WC run on Mg₂SeS (P4/mmm, no. 123) (remark: doubtful: it includes the strain energy of another functional's geometry) finished: energy relative to the composition-weighted average of MgSe and MgS in their Fm3̄m forms = 21.54 meV per atom